{"formula": "Cs₂SnBr₃I₃", "sg": "R3m, rhombohedral", "case": "(112̄0) plane strained biaxially by -2%", "xc": "r2SCAN meta-GGA", "lattice strain Δd/d_0 of the (112̄0) planes [%]": 1.509}